compound, functional, result
"Ag/Co(0001) (single adatom, 3% biaxial tensile strain)", RPBE, distance to the nearest Co atom (at its lowest site) 2.67 Å; height above the clean surface's outermost atom (at its lowest site) 2.20 Å; Bader charge (at its lowest site) -0.04 e; magnitude of its Hirshfeld spin moment (at its lowest site) 0.00 μB; energy in the hcp hollow less that in the fcc hollow -0.008 eV
"single Zr adatom on bare CoSi2(111), ending in a Si-Co-Si trilayer", r²SCAN+rVV10, distance to the nearest Co atom (at the easiest hop's saddle) 2.25 Å; height above the clean surface's outermost atom (at the easiest hop's saddle) 1.47 Å; Bader charge (at the easiest hop's saddle) 1.29 e; magnitude of its Hirshfeld spin moment (at the easiest hop's saddle) 0.00 μB